Computed values

Compound & Space group & Method & Remark & Enthalpy of mixing ΔH_mix from the Cc end members Ga2Se3 and Ga2Te3 [meV/atom] \\
\hline
triclinic Ga4Te5Se & No. 1 & OFR2 & doubtful: it includes the strain energy of another functional's geometry & 4.491 \\